First-principles data

| formula | space group | case | theory | remark | result |
|---|---|---|---|---|---|
| In5GaTeSe5 | P3m1 | neutral H interstitial, 36-atom cell, from the pure elements | LDA | doubtful: it includes the strain energy of another functional's geometry | ΔE$_{f}$ 1.31 eV |
| (11$\bar{2}$0) Co$_{2}$Pt$_{2}$Ni$_{3}$ surface | R$\bar{3}$m | slab thickness = 6.5 Å | EAM (force field) | - | E$_{surf}$ 2.39 J/m2 |
| (001) thenardite-type Cd$_{2}$SiO$_{4}$ surface | - | slab thickness = 14.8 Å | r2SCAN | - | theoretical minimum direct band gap 1.908 eV |
| TaW$_{4}$S$_{8}$Se$_{2}$ | P1 | P substituting for Se ($\mathrm{P_{Se}}$) (site 2 of 2), 1/4 substitution | optPBE-vdW | doubtful: the average over energy may be far from the value at the Fermi level itself, and can even change the other way | near-Fermi-level density of states (DOS, window half-width ≈ 0.4 eV) 0.305 states/eV per atom |
| Cs$_{5}$CuSb$_{2}$ | R$\bar{3}$m | - | r2SCAN | - | lattice parameter a 6.475 Å; c 29.59 Å; theoretical density 4.506 g/cm^3; average distance from each atom to its closest neighbor 3.355 Å; shortest interatomic distance 2.492 Å |
| HfCr$_{2}$Al$_{5}$ | C2/m | Nb substituting for Hf ($\mathrm{Nb_{Hf}}$), 1/4 substitution | PBEsol | doubtful: the cells may be in different spin or electronic states, so their differences needn't come from the stated change | substitution energy 0.30 eV |
| NbAu4 | - | (0001) film, about 12 Å thick ({111} on the underlying cubic axes) | PBEsol+SOC | - | near-Fermi-level density of states (DOS, window half-width ≈ 0.2 eV) 0.517 states/eV per atom |
| (100) SrBe$_{2}$PAs surface | I4mm | slab thickness = 3.7 Å | HSE06 | doubtful: the cells may differ in a second way, such as a distortion that only some of them made, so their differences needn't come from the stated change | ionization potential 4.93 eV |